First-principles data

Ca$_{4}$H$_{5}$N (space group R-3m, no. 166); diffusion Monte Carlo on cohesion (with LDA's fixed nodes); atomisation energy per atom calculated with diffusion QMC 3.10 eV atom⁻¹
BaFSe (space group Cmce, no. 64); diffusion Monte Carlo on cohesion (with LDA's fixed nodes); atomisation energy per atom calculated with diffusion QMC 4.70 eV atom⁻¹
C$_{4}$H$_{7}$O$_{4}$N$_{7}$ (space group P-1, no. 2); diffusion Monte Carlo on cohesion (with LDA's fixed nodes); atomisation energy per atom calculated with diffusion QMC 4.19 eV atom⁻¹
caesium aluminate (space group Fd-3m, no. 227); diffusion Monte Carlo on cohesion (with LDA's fixed nodes); atomisation energy per atom calculated with diffusion QMC 5.28 eV atom⁻¹